{"formula": "V4O5(PO4)2", "sg": "P1, #1", "xc": "r2SCAN+U", "largest atom-resolved magnetic moment [μ_B]": 0.82, "μ_0M_s [T]": 0.23, "min(E_non-FM) − EFM [meV per magnetic atom]": 2}
{"formula": "Pb2IClF2", "sg": "P4/nmm", "xc": "r2SCAN+rVV10", "K0 [GPa]": 35}
{"formula": "CaSc2Te4(001) slab", "sg": "P2/m, #10", "xc": "r2SCAN+rVV10", "surface energy γ [J m-2]": 0.57}
{"formula": "LaIn5", "sg": "Immm, #71", "xc": "r2SCAN, with independent particles", "film extinction coefficient at 248 nm": 2.46, "n_film(248 nm)": 0.87}
{"formula": "BaSi2B2O8", "sg": "Pnma", "xc": "HSE06", "theoretical band gap Eg [eV]": 7.53}
{"formula": "potassium heptafluoroprotactinate(V)", "sg": "C2/c, #15", "xc": "r2SCAN+rVV10", "ω_max(Γ) without LO-TO splitting [cm^-1]": 548, "absolute Raman efficiency of the dominant line in the 120–400 cm⁻¹ window [10⁻⁹ per cm and steradian]": 10.6, "integrated intensity of the strongest Raman peak between 120 and 400 cm⁻¹ relative to the whole spectrum [%]": 6, "total Raman scattering efficiency in the 120–400 cm⁻¹ range (excluding LO modes) [10⁻⁹ per cm and steradian]": 77.2}
{"formula": "InGaSeS2(010) slab", "sg": "Cc, #9", "xc": "r2SCAN", "surface energy γ [J m-2]": 0.36}
{"formula": "BaSn5", "sg": "P6/mmm, #191", "xc": "anisotropic Eliashberg theory in PBEsol", "anisotropic Eliashberg Tc [K]": 3.2, "experiment": "superconducting temperature = 4.4 K (hP6-BaSn5 type)"}
{"formula": "Hf6PtC4", "sg": "C2/m, #12", "xc": "HSE06", "theoretical density [g cm⁻³]": 12.89, "E_hull (compound itself excluded from the hull) [meV/atom]": 173}
{"formula": "InAlTe3", "sg": "Cc", "xc": "TASK", "theoretical Eg,dir^TASK − Eg,fund^TASK [eV]": 0.31}
{"formula": "orthorhombic PtSi", "sg": "Pnma", "case": "(110) surface", "xc": "r2SCAN", "surface energy γ [J m-2]": 1.34}
{"formula": "discandium trisulfide", "sg": "R-3, #148", "xc": "r2SCAN+rVV10", "theoretical density [g cm⁻³]": 2.89, "E_hull (compound itself excluded from the hull) [meV/atom]": 74, "cohesive energy (E_coh) [eV atom⁻¹]": 5.67, "experiment": "Sc2S3 (Fddd): density = 2.91 g/cm³, cohesive energy = 5.71 eV per atom (heats of formation)"}